potassium orthostannate (P-1), (001) in-plane biaxial strain of -1% | GGA-PBEsol | longest Sn–neighbour distance in the first coordination sphere 1.990 Å | ε_zz (z normal to the (001) plane) 1.067 %
ordered Sn0.5Ge0.5 (Imm2), +3.6% strain applied along the [010] axis | r²SCAN | longest Sn–neighbour distance in the first coordination sphere 2.791 Å | average Poisson strain -0.840 %
Au9HgSn2 (C2), +1% biaxial strain in the (001) plane | r²SCAN | longest Sn–neighbour distance in the first coordination sphere 3.222 Å | ε_zz (z normal to the (001) plane) -1.334 %
ordered Sn0.125Ge0.75Si0.125 (Cm), (001) in-plane biaxial strain of -1.5% | GGA-PBEsol | longest Sn–neighbour distance in the first coordination sphere 2.593 Å | ε_zz (z normal to the (001) plane) 1.027 %
ordered Ge0.75Sn0.25 (P21/m), (001) in-plane biaxial strain of +1.6% | r²SCAN | longest Sn–neighbour distance in the first coordination sphere 2.736 Å | ε_zz (z normal to the (001) plane) -0.814 %
Sn3In2Ag2Au3 (Pm), under 3 GPa pressure | r²SCAN | longest Sn–neighbour distance in the first coordination sphere 3.715 Å | relative volume change -3.936 %
SnZnO2 (Imma), under 6 GPa pressure | r²SCAN | longest Sn–neighbour distance in the first coordination sphere 2.179 Å | relative volume change -14.39 %
Sn3InAu (Cc), -0.5% strain applied along the [001] axis | r²SCAN | longest Sn–neighbour distance in the first coordination sphere 3.063 Å | average Poisson strain 0.201 %